Calculated properties

| Compound | Space group | Method | Result |
|---|---|---|---|
| L21 AlZnCu₂ | - | DFT (r2SCAN) | Cu 3d electron count per atom (filled states) 9.8; Cu 3d-band center vs. E_F (occupied states) -4.03 eV; Zn 3d electron count per atom (filled states) 10; Zn 3d-band center vs. E_F (occupied states) -8.10 eV; Al 3p electron count per atom (filled states) 3.2; Al 3p-band center vs. E_F (occupied states) -4.22 eV |
| AlZr₃N | Cmcm | DFT (r2SCAN) | Zr 4d electron count per atom (filled states) 2.9; Zr 4d-band center vs. E_F (occupied states) -1.99 eV; Al 3p electron count per atom (filled states) 2.4; Al 3p-band center vs. E_F (occupied states) -1.95 eV; N 2p electron count per atom (filled states) 4.0; N 2p-band center vs. E_F (occupied states) -4.78 eV |